Task: estimate the DFT (r2SCAN) result for AgAu6Zn5 (space group Cmmm).
Answer: reflection dip wavelength λ_dip 520 nm and dip reflectivity R_dip 64 %

Task: estimate the DFT (r2SCAN) result for Bi1 Rh1 Sb1 (space group P21/c).
Answer: reflection dip wavelength λ_dip 650 nm and dip reflectivity R_dip 53 %

Task: estimate the DFT (r2SCAN) result for Ba1 F12 Pd4 (space group Im-3m).
Answer: reflection dip wavelength λ_dip 740 nm and dip reflectivity R_dip 30 %

Task: estimate the DFT (r2SCAN) result for CeN (space group Fm-3m).
Answer: reflection dip wavelength λ_dip 720 nm and dip reflectivity R_dip 18 %